r2SCAN meta-GGA gives a (110) slab of hafnium carbide [Fm-3m, no. 225] (16.4 Å thick slab, stepped cleavage, 4.64 × 6.56 Å surface cell, Hf atom 1.55 Å below the topmost atom) a Bader charge of 1.94 e and a shortest Hf-C interatomic distance of 2.189 Å.

r2SCAN meta-GGA predicts that a (100) slab of nickel monosilicide [Pnma, no. 62] (MnP-type structure, axes b < a < c, 15.3 Å slab, with a stepped cut in a cell of 6.49 × 6.49 Å at 118°, on one of the slab's two faces, for the Si atom 0.73 Å below the outermost atom) (remark: may depend on the slab's thickness) has a Bader charge of 0.32 e and a shortest Si-Ni interatomic distance of 2.207 Å.

r2SCAN meta-GGA predicts that a (210) slab of iridium [Fm-3m, no. 225] (Ir, 1.43 Å below the outermost atom, stepped cut of a 15.5 Å slab, 4.71 × 7.19 Å cell, 77° between the cell edges) has a Bader charge of -0.06 e and a nearest-neighbour Ir-Ir distance of 2.591 Å.